Within LDA on r2SCAN+rVV10 geometries, a free-standing (111) slab of polar orthorhombic (Pca21) Hf0.5Zr0.5O2 with 5 cation layers (polar axis c, Hf and Zr in alternate planes, in-plane lattice relaxed, with areas as cut, bare) (remark: not checked against measurements; includes the effect of the field from its faces' net charge) is found to have a slab energy in excess of the bulk crystal divided by the total area of both surfaces of 1.510 J/m^2 and a relative energy with the bulk monoclinic (P21/c) phase set to zero of 471.1 meV per cation.

a single Co adatom on one layer of pseudomorphic Mo on Ru(0001) was studied in RPBE (remark: not checked against measurements; functionals disagree on its spin; the added element's arrangement is assumed), where its adatom migration barrier for hopping in the most favorable direction equals 0.227 eV.

A surface Al atom (bonded to 6 Ru and 4 Al, and to Al of the adsorbate; 0.1 Å below the adsorbate-free surface's top heavy atom) beside intact adsorbed Al(NMe2)3 on bare RuAl(110) surface (coverage 1.00 per nm²) was studied in RPBE ΔSCF on r2SCAN+rVV10 geometries (remark: its lab check passed, but had no case like this; its calibration, in a metal, may not carry over), where its Al 2p3/2 core-level binding energy relative to E_F (calibrated against one experimental peak) equals 71.87 eV.

Cu in place of one Ni atom in the top plane of the Ni-terminated δ-Ni2Si(100) surface (axes b < a < c) was studied in r2SCAN+rVV10 on rescaled rev-vdW-DF2 geometries (remark: the same calculation in rev-vdW-DF2 missed its lab check on pure metals), where its segregation energy relative to the equivalent site 4.4 Å below the surface (negative if this site is favored) equals -0.61 eV.

Random substitution of cobalt by silicon in CoSi [P2_13, no. 198] (12.0 per 100 lattice sites, or 24% of the Co sites) was studied in r2SCAN on PBEsol geometries (remark: the lattice partly rebuilt itself on relaxing; a cell changed shape, which a film might not allow; not fully relaxed), where its density of states at the Fermi level equals 0.38 states/(eV atom).

Within DFT (r2SCAN), an O vacancy near the interface of SiO2 on 4H-SiC(1-100) (4.6 Å into the amorphous SiO2 from interface 2, at a site bonded to 2 Si) (remark: one site in one model; not converged with the cell's size; the same calculation in HSE06 missed its lab check) is found to have a Hubbard U of the defect level, U_eff, with q = +1 as the middle charge state of 0.57 eV.

the splitting of a free CHFBrI molecule into neutral CFBrI and H fragments was studied in B2GP-PLYP-D3(BJ)//ωB97X-D3(BJ) (remark: not checked against measurements), where its bond cleavage energy at 0 K equals 3.96 eV.

Within DFT (r2SCAN), a vacant Al site on the (110) surface of cubic L12 Al3Li with mixed Al/Li termination (top atoms shifted to the lowest form found in the cut's own cell) (remark: this method missed its lab check on pure metals' adatoms; this form of the face wouldn't be stable in equilibrium) is found to have a migration energy barrier in the [001] direction of 0.85 eV.

Within DFT (r2SCAN), Na_i in a-SiCN:H ([H] = 39 at.%) (charge 0, mean over cells' lowest sites) (remark: this method missed its lab check; the glass is a bond-switching model; charge or spin leaves the guest in some cells) is found to have a minimum interatomic distance to Na of 2.42 Å.

Within DD-PBE0, vacant O site in amorphous In–Ga–Zn oxide (In:Ga:Zn = 5:1:6) (162-atom sample no. 2) (remark: a learned potential made the glass; not checked against measurements; corrected for the glass's own relaxation) is found to have a long-range E_m from the lowest-energy site in the +2 charge state of 1.59 eV.

Re7B3 [P6_3mc, no. 186] (r2SCAN structure) was studied in r2SCAN + Boltzmann transport with a constant relaxation time (remark: this method missed its lab check on Hall coefficients for a constant mean free path; a component's sign depends on the scattering that is assumed), where its ordinary low-field Hall coefficient R_H for B ∥ a at 295 K (negative for electrons) equals -0.417 ×10⁻¹⁰ m³/C, its 295 K low-field ordinary Hall coefficient (B along c, electrons negative, holes positive) equals -4.24 ×10⁻¹⁰ m³/C and its direction-averaged ordinary low-field Hall coefficient R_H at 295 K (negative for electrons) equals -1.69 ×10⁻¹⁰ m³/C.

Aniline adsorbed on bare tetragonal W2N(001), of the β-Mo2N type (1.46 nm² cell, gas at 10 Pa) was studied in transition-state theory on optB88-vdW//r2SCAN+rVV10 (remark: not checked against measurements; its electronic state is in doubt; the slab has a lower form), where its common logarithm of the fraction of sites occupied by the intact molecule at equilibrium at 250 °C, disregarding reactions equals 0.0.

Within hybrid DFT (HSE06), calcium- and silicon-codoped wurtzite AlN, with 16.7% and 16.7% of cation sites occupied, respectively (stress-free, one quasi-random Al32Ca8Si8N48 cell) (remark: the same calculation in r2SCAN+rVV10 missed its lab check; functionals disagree widely) is found to have a piezoelectric coupling coefficient k_t^2 of 2.1 %.

The reaction HCl(g) → HCl(surface, split or whole) on reconstructed, initially bare β-Ga2O3(010) surface with 15.3 HCl/nm² adsorbed (1.37 nm² cell) was studied in HSE06//r2SCAN+rVV10 (remark: not checked against measurements; a rebuilt layer, which a real surface needn't reach), where its mean differential reaction energy over the range from zero to this coverage equals -0.85 eV and its mean energy of reaction for raising the coverage from 10.2 per nm² to this value equals -0.01 eV.

Within DFT (r2SCAN), the 180° DW on (21-30) in wurtzite-type GaN (an IDB* with a kink every 2½ cells, whose step moves those kinks, at +5% biaxial strain across the polar axis) (remark: not checked against measurements) is found to have a DW energy of 268.6 mJ/m², a domain-wall migration barrier per unit area of 149.9 mJ/m² and a polarization jump across the domain wall of 234.5 μC/cm2.

Within hybrid DFT (HSE06), Sr-substituted polar orthorhombic ZrO2 with Sr on 3.12% of cation sites and 1.56% of the O sites vacant to compensate it (stress-free, one quasi-random Zr31SrO63 cell, single domain, axis 1 the long one and 3 along the polarization as counted from fluorite) (remark: not checked against measurements) is found to have a stiffness tensor element c11 of 335 GPa, a stiffness tensor element c22 of 379 GPa, a stiffness tensor element c33 of 379 GPa, a stiffness tensor element c23 of 124 GPa, a stiffness tensor element c13 of 99 GPa and a stiffness tensor element c12 of 129 GPa.

A Zn atom (bonded to 4 O; 3.11 Å from the defect) at an O vacancy (charge +2; the missing O was bonded to 1 Ga and 2 Zn; nearest metals Zn at 2.2 Å, Ga at 2.3 Å, Zn at 2.5 Å, Zn at 3.1 Å and Ga at 3.7 Å) in amorphous InGaZnO4 of low density (5.53 g/cm³) was studied in LAK on r2SCAN geometries (remark: such values missed their lab check; a learned potential made the glass), where its ⁶⁷Zn quadrupole coupling C_Q (eQV_zz/h) equals 26.1 MHz.

Within PBE0-D3(BJ), gaseous Si(iBu)(NMe2)3 is found to have a dipole moment of 0.38 D, an E_HOMO of -5.73 eV, a computed HOMO–LUMO gap of 5.47 eV, a zero-point vibrational energy of 976.2 kJ mol⁻¹, a S°_298 of 597 J/(mol K) and a strongest infrared absorption peak, harmonic wavenumber of 1021 1/cm.

Within DFT (r2SCAN), an extra Zn atom in amorphous SiO2 of ordinary density, built by bond switching (Fermi level at mid-gap) (remark: not checked against measurements; the glass is a bond-switching model; no lower charge was tried) is found to have a most stable charge state of 0.00 e.

Within DFT (PBEsol), interstitial F at the Σ5 (310)[001] symmetric tilt grain boundary in RhAl with the CsCl structure (one solute atom per 0.84 nm²) (remark: not checked against measurements) is found to have an energy of the solute at its most stable segregation site minus that at an interstitial site in bulk RhAl of -3.16 eV.

rocksalt MgO ((111) film at 0% biaxial strain, space group Fm-3m) was studied in DFT (PBEsol) (remark: not checked against measurements), where its strain energy referenced to the fully relaxed, stress-free cell equals 0.0 meV per formula unit and its mean of the two in-plane principal stresses (tension taken as positive) equals 0.0 GPa.

Within PBEsol on r2SCAN geometries, O_N at the (111) intrinsic stacking fault in BN [F-43m, no. 216] (charge +1) (remark: not checked against measurements) is found to have a dopant segregation energy at the site closest to the fault plane, taken from the side of the polar fault with the lower dopant energy, negative values meaning segregation is favored of 0.026 eV and a minimum segregation energy over sites near the planar fault, for the side of the polar fault on which the defect has the lower energy, negative if bound to the fault of -0.021 eV.

Y3Ge4 [Cmcm, no. 63] (r2SCAN structure, axes a < b < c) was studied in r2SCAN + Boltzmann transport with a constant mean free path (remark: this method missed its lab check), where its ordinary low-field Hall coefficient R_H for B ∥ a at 295 K (negative for electrons) equals 2.26 ×10⁻¹⁰ m³/C, its ordinary Hall coefficient R_0 at 295 K in a weak field parallel to b (negative for electron-like carriers) equals 11.4 ×10⁻¹⁰ m³/C, its 295 K low-field ordinary Hall coefficient (B along c, electrons negative, holes positive) equals 6.79 ×10⁻¹⁰ m³/C and its direction-averaged ordinary low-field Hall coefficient R_H at 295 K (negative for electrons) equals 6.82 ×10⁻¹⁰ m³/C.

A Zn atom (bonded to 5 O at 1.91 to 2.37 Å) in amorphous InGaZnO_x (In/Ga/Zn molar ratio 3/1/1) (defect-free, quenched sample 3) was studied in DFT (r2SCAN) (remark: such values missed their lab check; a learned potential made the glass), where its ⁶⁷Zn quadrupole coupling C_Q (eQV_zz/h) equals 43.5 MHz and its η_Q equals 0.38.